Computed values

| crystal | system | functional | remark | Zn 2p3/2 BE (vs. E_vac of the adsorbate-free surface, one-point calibration to experiment) [eV] |
|---|---|---|---|---|
| amorphous InGaZnO₄ with 6.9 OH groups/nm² | surface Zn atom (bonded to 4 O, and to Cl of the adsorbate; 3.4 Å below the adsorbate-free surface's top heavy atom) beside intact adsorbed SiCl4, coverage = 0.86/nm2 | PBEsol ΔSCF on r²SCAN+rVV10 geometries | its lab check passed, but had no case like this; one small patch, and a learned potential made the glass; the surface is metastable, as it has a lower form; its calibration, in a metal, may not carry over; at best metastable, as a reacted form is lower | 1025.96 |
| pristine wurtzite ZnO(10-10) | surface Zn atom (bonded to 3 O; 1.0 Å below the adsorbate-free surface's top heavy atom) beside the adsorbed product of the step Hf(NEtMe)4 → Hf(NEtMe)3* + NEtMe*, coverage = 0.75/nm2 | HSE06 ΔSCF on r²SCAN+rVV10 geometries | its lab check passed, but had no case like this; its calibration, in a metal, may not carry over; the product may have lower forms | 1026.92 |